Computed values

Q: What does DFT-r2SCAN give for the B1 PbS (001) surface (5.9 Å thick film)?
A: The calculated direct band gap is 2.121 eV.
Experiment gives bulk PbS (rocksalt, Fm-3m) a smallest direct gap of 0.41 eV (300 K).

Task: estimate the DFT-PBEsol result for diamond (C).
Answer: a-axis length 3.557 Å, density ρ 3.546 g/cm^3, mean nearest-neighbour distance 1.540 Å and mean nearest-neighbour (NN) distance of carbon for a coordination number of 4 1.540 Å
When it is measured, a = 3.567 Å (diamond, 298 K, natural specimen, X-ray diffraction) and the density is 3.5 g/cm³ (diamond, CVD).

Task: estimate the DFT-PBEsol result for a neutral missing Ga atom ($\mathrm{V_{Ga}}$) (next to 4 P) in Ga$_{3}$P$_{2}$As in I-4m2, tetragonal (30-atom host supercell).
Answer: avg. 1NN radial relaxation around the defect (+ outward, − inward) -0.187 Å and largest displacement magnitude among host-lattice atoms 0.188 Å

Task: estimate the HSE06@PBE result for the AgGaSeTe (010) surface in Cc, monoclinic (4.3 Å thick film).
Answer: electron affinity (EA) 3.45 eV

Task: estimate the revPBE+D3(BJ) result for a slab model of the (001) surface of SrLaI$_{4}$ (ca. 9 Å thick).
Answer: N(E) within ~0.2 eV of E$_{F}$ 0.635 states/eV per atom

Task: estimate the DFT-PBE result for substitutional Al on the Ge site ($\mathrm{Al_{Ge}}$) in Li$_{4}$GeS$_{3}$O in Cmc2$_{1}$, orthorhombic (1 out of 4) (remark: doubtful).
Answer: net spin magnetization integrated over the cell 0.166 Bohr magnetons and maximum local spin moment 0.019 Bohr magnetons

Task: estimate the vdW-DF result for LaCo2Ge in R-3m (remark: doubtful: it includes the strain energy of another functional's geometry).
Answer: ΔH$_{f}$ -0.19 eV atom⁻¹

Task: estimate the DFT (LDA) result for the In$_{2}$Al$_{3}$As$_{5}$ (11-20) surface in R3m, rhombohedral (4.1 Å thick film).
Answer: ionization energy 5.52 eV

Task: estimate the DFT (LDA) result for the (100) surface of Al5PAs4 in I-4 (13.4 Å film) (remark: doubtful: it includes the strain energy of another functional's geometry).
Answer: γ$_{surf}$ 1.54 J m-2

Q: What does DFT-r2SCAN give for the antifluorite K$_{2}$Te (111) surface (14.3 Å thick film)?
A: The γ$_{surf}$ is 0.16 J m-2.

Task: estimate the DFT-PBEsol result for PtNi6 in C2/m.
Answer: net magnetization 0.57 Bohr magnetons per atom

Task: estimate the DFT-PBEsol result for CdHgZn$_{2}$SeS$_{3}$ in Pm, monoclinic.
Answer: mean nearest-neighbour (NN) distance of sulfur for a coordination number of 4 2.437 Å and mean nearest-neighbour (NN) distance of selenium for a coordination number of 4 2.535 Å